We ran r²SCAN+rVV10 on Cl-covered Ru(10-10) at a coverage of 2.2 Cl atoms/nm², starting from the clean surface (0.92 nm² slab cell) (remark: its electronic state is in doubt; r2SCAN+rVV10's magnetism here may be an artefact; this method missed its lab check on level shifts) and found that its work function is 5.21 eV and its change in work function from the unmodified surface is 0.34 eV.